According to transition-state theory on rev-vdW-DF2//r2SCAN+rVV10, MoO2Cl2 adsorbed on a full inhibitor layer of butanethiol (bound by BuSH → C4H9S* + ½ H2; 5.7 per nm²), less one molecule per cell, on Ru(0001), with a quarter layer of O in hcp hollows (2×2) (1.76 nm² cell, gas at 10 Pa) (remark: not checked against measurements; it binds more strongly between the inhibitors; rates may be too high at low temperature; the reference layer relaxed to a lower form; with estimated vibrations) has a lg θ_eq for molecular adsorption at 400 °C, with no reactions considered of -9.7.
At the rev-vdW-DF2//r2SCAN+rVV10 level, the reaction Si-H* + Hf(NEtMe)4 → Si-NEtMe* + HfH(NEtMe)3 (Hf(NEtMe)4 = tetrakis(ethylmethylamido)hafnium) on α-cristobalite SiO2(101) with 4.9 Si-H per nm² (1.63 nm² cell) (remark: r2SCAN+rVV10 missed its lab check on barriers; an unconfirmed saddle) shows an activation energy from the adsorbed state of 0.66 eV and a transition-state energy referenced to the reactants at infinite separation of 0.05 eV.
At the r2SCAN+rVV10 level, the reaction [C2H6N]* + MoO2Cl2 → Cl* + [C2H6N]MoO2Cl at a full inhibitor layer of (dimethylamino)trimethylsilane (bound by SiMe3(NMe2) + F* → C2H6N* + SiC3H9F; 2.5 per nm²), less one molecule per cell, on a-HfO2 (F coverage: 6.7 nm⁻²) (supercell area of 1.19 nm²) (remark: one patch of a glass that a learned potential made; the slab has a lower form) shows a d_TS(Mo–N), reacting atoms of 2.27 Å, a d_TS(Cl–Hf), reacting atoms of 2.67 Å, a d_TS(Mo–Cl), reacting atoms of 2.40 Å and a d_TS(N–Hf), reacting atoms of 3.09 Å.
At the rev-vdW-DF2//r2SCAN+rVV10 level, the reaction [C4H9S]* + TiBr4 → Br* + [C4H9S]TiBr3 at a full inhibitor layer of butanethiol (bound by BuSH → C4H9S* + ½ H2; 6.1 per nm²), less one molecule per cell, on bare Cu(111) surface (supercell area of 1.48 nm²) (remark: not checked against measurements; the top may be a constrained point on the way into the layer) shows a transition-state energy referenced to the reactants at infinite separation of 0.68 eV.
At the r2SCAN+rVV10 level, tetrakis(dimethylamido)hafnium adsorbed on a full inhibitor layer of acetone (bound by acetone → C3H5O* + ½ H2; 4.7 per nm²) on bare W(110) (1.48 nm² cell) shows a shortest distance from the molecule's Hf to an inhibitor's H of 3.26 Å, a height of the precursor Hf atom above the topmost heavy atom of the undisturbed layer of 2.7 Å and a Q_Bader(adsorbate) of 0.01 e.
At the transition-state theory on r2SCAN+rVV10 level, the reaction [C8H17O3P]H* + Hf(NMe2)4 → [C8H17O3P]Hf(NMe2)3* + HNMe2 (Hf(NMe2)4 = tetrakis(dimethylamido)hafnium) at a full inhibitor layer of octylphosphonic acid (bound by OctPO3H2 + NH2* → PC8H18O3* + NH3; 4.3 per nm²), less one molecule per cell, on a-Si3N4 slab terminated by NH2 (4.3 nm⁻²) and NH (4.3 nm⁻²) (in-plane cell area 1.16 nm², pressure of the gas 10 Pa) (remark: not checked against measurements; from a constrained structure, not a true saddle; its edge-sharing tetrahedra may be unusually reactive; one patch of a glass that a learned potential made; the reference layer relaxed to a lower form; the slab has a lower form; with estimated vibrations) shows a log10 of the net turnover frequency in s⁻¹ at 150 °C, neglecting competing reactions of -11.9, a log10 of the net turnover frequency in s⁻¹ at 250 °C, neglecting competing reactions of -10.9 and a log10 of the net turnover frequency in s⁻¹ at 350 °C, neglecting competing reactions of -10.2.
According to r2SCAN+rVV10, the reaction O-H* + GaCl3 → O-GaCl2* + HCl at a full inhibitor layer of aniline (bound by aniline + OH* → C6H6N* + H2O; 4.5 per nm²), less one molecule per cell, on OH-terminated amorphous Al2O3 (7.2 OH nm⁻²) (supercell area of 1.11 nm²) (remark: one patch of a glass that a learned potential made; the slab has a lower form) has a d_TS(H–Cl), reacting atoms of 1.43 Å, a d_TS(Ga–O), reacting atoms of 2.06 Å, a d_TS(O–H), reacting atoms of 1.47 Å and a d_TS(Ga–Cl), reacting atoms of 3.45 Å.
According to transition-state theory on rev-vdW-DF2//r2SCAN+rVV10, the reaction Ru(cymene)(chd) → Ru(chd)* + cymene* (Ru(cymene)(chd) = (1,3-cyclohexadiene)(p-cymene)ruthenium) on bare Mo(110) (1.12 nm² cell, gas at 10 Pa) (remark: this method missed its lab check on sticking probabilities; a higher saddle may lie on the way; crowded by its periodic images; the adsorbed molecule has a nearly broken bond; with estimated vibrations) has a base-10 logarithm of the unimolecular rate constant from the adsorbed state in s⁻¹ at 250 °C of -9.9.
According to r2SCAN+rVV10, the reaction O-[C3H9Si]* + HfCl4 → O-HfCl3* + [C3H9Si]Cl at a full inhibitor layer of (dimethylamino)trimethylsilane (bound by SiMe3(NMe2) + H* → SiC3H9* + C2H7N; 3.3 per nm²), less one molecule per cell, on Si0.5Ge0.5(100) surface in which each Si–Ge dimer has OH on Si and H on Ge, with the OH alternating between the two sides of the row (supercell area of 1.22 nm²) (remark: not checked against measurements; one random arrangement of the alloy) has a transition-state energy referenced to the reactants at infinite separation of 1.18 eV, an activation energy from the adsorbed state of 2.28 eV, an energy change of reaction from isolated reactants to adsorbed products of 0.19 eV and a reaction energy from the separated reactants to the separated products of -0.05 eV.
According to optB88-vdW//r2SCAN+rVV10, the reaction [C8H17S]* + Ru(tmm)(CO)3 → [C8H17S]Ru(tmm)(CO)2* + CO (Ru(tmm)(CO)3 = tricarbonyl(trimethylenemethane)ruthenium) at a full inhibitor layer of 1-octanethiol (bound by OctSH → C8H17S* + ½ H2; 5.6 per nm²) on bare (100) face of TiN (supercell area of 1.78 nm²) (remark: not checked against measurements; a structure isn't fully relaxed; from a constrained structure, not a true saddle) has a transition-state energy referenced to the reactants at infinite separation of 11.53 eV and an activation energy from the adsorbed state of 11.95 eV.
At the rev-vdW-DF2//r2SCAN+rVV10 level, H2O adsorbed on a full inhibitor layer of acetylacetone (enol) (bound by Hacac → C5H7O2* + ½ H2; 2.7 per nm²) on bare Co(0001) surface (supercell area of 1.47 nm²) (remark: r2SCAN+rVV10 missed its lab check on layers' densities and losses) shows a molecular adsorption energy, E(surface + molecule) − E(surface) − E(molecule) of -0.30 eV.